Computed values

## tantalum carbide TaC (Fm-3m, cubic), suspended (111)-oriented film, 2.97 nm in thickness,, 23 atomic layers thick, Ta-terminated top and bottom, current in the [10-1] direction at 300 K, site-projected within atomic spheres
DFT (r2SCAN) results
ballistic conductance projected onto layer 1 from the top (Ta), normalised to the total: 8.3 %
ballistic conductance projected onto layer 2 from the top (C), normalised to the total: 0.6 %
ballistic conductance projected onto layer 3 from the top (Ta), normalised to the total: 3.5 %
ballistic conductance projected onto layer 4 from the top (C), normalised to the total: 1.3 %
ballistic conductance projected onto layer 5 from the top (Ta), normalised to the total: 6.8 %
ballistic conductance projected onto layer 6 from the top (C), normalised to the total: 1.6 %

## wurtzite GaN (P63mc), Cd on Ga's site next to In on Ga's site, charge 0, spin 1/2, about Cs symmetry, nucleus: Cd with 4 N at 2.14 to 2.25 Å, part of the defect, 2.25 Å from the atom with the most spin
hybrid DFT (HSE06) results
remark: the isotropic part lacks core polarization
smallest-magnitude principal value of the ¹¹¹Cd hyperfine tensor: 348 MHz
middle-magnitude eigenvalue of the ¹¹¹Cd hyperfine tensor A: 482 MHz
largest-magnitude principal value of the ¹¹¹Cd hyperfine tensor: 501 MHz

## rutile MgF2 (P42/mnm), Rh on Mg's site
DFT (r2SCAN) results
remark: the spin is unsure
Rh site-projected magnetic moment inside the PAW augmentation sphere, defect charge -1: 1.83 Bohr magnetons

## grain boundary diffusion of O along the Σ5 (210)[001] symmetric tilt grain boundary in fcc Au
DFT (r2SCAN) results
remark: this method missed its lab check
diffusion activation energy along [001], including any defect formation: 0.28 eV
diffusion activation energy along [1-20], including any defect formation: 0.39 eV
minimum activation energy over directions, referenced to bulk diffusion: -0.29 eV
difference between grain-boundary and bulk activation energies plus segregation energy (lowest-barrier direction): -0.83 eV

## CH on Se's site in free-standing monolayer GaSe
hybrid DFT (HSE06) results
q at EF = E_VBM + Eg/2: -1 e
maximum stable defect charge q_max: 1 e
lowest stable charge state: -1 e

## gaseous AlH2(hmds), name: (bis(trimethylsilyl)amido)dihydridoaluminium
G0W0@ωB97X-D3(BJ)//ωB97X-D3(BJ) results
remark: not checked against measurements
ionisation energy of occupied level 14, counted from the highest, degenerate levels grouped: 15.6 eV
ionisation energy of occupied level 15, counted from the highest, degenerate levels grouped: 16.4 eV
ionisation energy of occupied level 16, counted from the highest, degenerate levels grouped: 22.0 eV
ionisation energy of occupied level 17, counted from the highest, degenerate levels grouped: 22.6 eV
ionisation energy of occupied level 18, counted from the highest, degenerate levels grouped: 22.9 eV
ionisation energy of occupied level 19, counted from the highest, degenerate levels grouped: 24.9 eV

## aluminum nitride AlN, B_{Al}–O_{N} center, charge -1, C1 but nearly Cs symmetry, local vibrational mode: the only one, in a phonon gap
RPBE at r2SCAN's lattice results
remark: its lab check passed, but had no case like this
harmonic wavenumber ν̃: 607 1/cm

## In-Ga-Zn oxide (amorphous, 1:2:1 metal atomic ratio), O atom (neighbours Ga at 1.82 Å (which has 4 O), Ga at 1.88 Å (4 O), Zn at 2.03 Å (5 O); 3.13 Å from the defect) at an O vacancy (charge 0; the missing O was bonded to 2 Ga and 1 Zn; nearest metals Ga at 1.6 Å, Ga at 1.9 Å, Zn at 2.6 Å, Ga at 3.0 Å and Ga at 3.1 Å), broadened by 1 eV, energy scale aligned to the experimental peak of ZnO
r2SCAN with half a core hole results
remark: not checked against measurements; a learned potential made the glass
absolute height of the 1st of 2 peaks in the oxygen K-edge absorption spectrum: 0.95 Mb
σ_peak (O K-edge, 2nd of 2 peaks): 1.05 Mb

## Sc_Ti in γ-TiAl(110) (Al termination, site depth 4.2 Å), Miller indices in the 4-atom cell setting
RPBE on rescaled rev-vdW-DF2 geometries results
remark: the same calculation in rev-vdW-DF2 missed its lab check on pure metals
formation energy of substitutional Sc on the Ti site (referenced to the elemental solids): 0.28 eV

## monoclinic Ga2O3, point defect K_{Ga}, 6-coordinate Ga site, mean Ga–O bond length 2.00 Å, spin-only moments 0 μB (charge 0) and 1 μB (charge -1)
DD-r2SCAN results
remark: a lower electronic state was found; one charge is never the lowest (negative U); one vibration describes it poorly; the host also self-traps holes; from an extrapolated curve; such barriers missed their lab check, and real ones can be far lower
Marcus-theory energy barrier to hole capture, initial charge -1: 0.21 eV

## tetragonal O3SrTi (I4/mcm, tetragonal), point defect H_{i}, charge +1, C1 but nearly C2v symmetry, local vibrational mode: the 2nd highest of 2, a bend or wag of H across its bond to O
DFT (r2SCAN) results
remark: the perfect host has unstable modes in r2SCAN
harmonic wavenumber ν̃: 957 1/cm

## Si(100)-(2×1), with one F on each dimer atom, etch step (*Si)2(*SiF)SiF + F2(g) → (*Si)2SiF2 + *SiF2 (F2 breaking the Si-Si dimer bond; doped with As; As in place of a subsurface Si, two bonds from the site), 1.18 nm² cell
r2SCAN+rVV10 results
remark: a state is metallic, and so sensitive to the k-mesh; for very heavy doping, and the dopant's effect is uncertain by about 0.1 eV
Δμ per cell along the outward normal (final minus initial surface, any gaseous product removed): 0.00 e Å